crystal & space group & functional & remark & mass density [g cm⁻³] & measured \\
\hline
Sr$_2$La$_2$Cr$_3$MoO$_{12}$ & C2/m & r2SCAN+U & - & 6.25 & - \\
CuC$_8$H$_{16}$S$_4$Br & I4 & r2SCAN+rVV10 & - & 2.10 & - \\
TaMn4Pt & F-43m & r²SCAN & - & 12 & - \\
CaLaNi & Immm & r2SCAN+rVV10 & - & 4.56 & - \\
Pb(SeO$_3$)$_2$ & P2$_1$/c & r²SCAN & - & 5.26 & Pb(SeO3)2 (monoclinic): density = 5.461 g/cm³ (X-ray diffraction) \\
Y$_6$Mg$_2$C & C2/m & r²SCAN & - & 3.95 & - \\
Ag$_2$AlF$_5$ & Cmcm & r²SCAN & - & 5.47 & - \\
K$_2$CdZr(C$_2$O$_4$)$_4$·8H$_2$O & I$\bar{4}$ & r2SCAN+rVV10 & - & 2.38 & - \\
C24H24FeN6O2S2 & P-1 & r2SCAN+rVV10 & - & 1.59 & - \\
AgGe$_2$Te$_4$ & P$\bar{4}$2m & r2SCAN+rVV10 & elastically unstable & 5.74 & - \\
Y$_7$Ru$_2$Se$_2$ & Imm2 & r²SCAN & - & 5.93 & - \\
Cs$_2$B$_{12}$Br$_{12}$ & R$\bar{3}$ & r2SCAN+rVV10 & - & 3.63 & - \\
Y$_4$Sc$_5$ & Fmmm & r²SCAN & - & 3.71 & - \\
Sr$_4$Al$_6$CrO$_{16}$ & I$\bar{4}$m2 & r²SCAN & - & 3.23 & - \\
La$_8$RuRh$_2$Pt & P2/m & r²SCAN & - & 6.70 & - \\
ZnNi2O3(O2) & Pmmn & r2SCAN+U+rVV10 & - & 3.96 & - \\